Q: What does r²SCAN give for ZnIrF6 in R-3?
A: The energy of formation is -2.01 eV/atom.

Task: estimate the r2SCAN+rVV10 result for ZnInAsTe in R3m.
Answer: energy of formation -0.44 eV/atom

Task: estimate the r²SCAN result for Y12Cu5Sn in Immm.
Answer: energy of formation -0.25 eV/atom

Task: estimate the r2SCAN+U result for TiO2(H).
Answer: energy of formation -3.24 eV/atom
Measurements on TiO2 (phase not stated) find a formation enthalpy of -944.7 kJ/mol, or -3.264 eV/atom (298 K).

Task: estimate the r²SCAN result for Ga3AlN4 in Pmn21.
Answer: energy of formation -0.90 eV/atom

Q: What does HSE06+D3 give for (CH3NH3)2CdI4 in Cmce?
A: The energy of formation is -0.40 eV/atom.

Q: What does r²SCAN give for RbMgPO4 in Pna21?
A: The energy of formation is -2.71 eV/atom.

Task: estimate the r²SCAN result for Cu(BF4)F in C2/c.
Answer: energy of formation -2.53 eV/atom

Q: What does r2SCAN+U give for ScTiVO4 in P41?
A: The energy of formation is -3.11 eV/atom.

Q: What does optB86b-vdW give for Tl2Zr(BO3)2 in R-3m?
A: The energy of formation is -2.39 eV/atom.

Task: estimate the r²SCAN result for LiY12Co6 in Im-3.
Answer: energy of formation -0.04 eV/atom

Q: What does rev-vdW-DF2 give for YAlC in P4/nmm (no spin)?
A: The energy of formation is -0.42 eV/atom.